| Compound | System | Theory | Remark | Reaction energy for uptake of the ligand [eV] |
|---|---|---|---|---|
| F-covered monoclinic HfO2(-111), 18.3 F atoms/nm² | reaction Hf(OiPr)3* + F* + iPrOH(g) → Hf(OiPr)4* + HF(g) at a top Hf atom (originally bonded to 6 F; already out on the surface, 6.3 Å from its lattice site), in a rebuilt form of the surface, 1.31 nm² cell | r2SCAN+rVV10 | not checked against measurements; includes a rearrangement of the surface; the surface has many rebuilt forms, and lower ones may exist; the surface is metastable, as it has a lower form | 0.08 |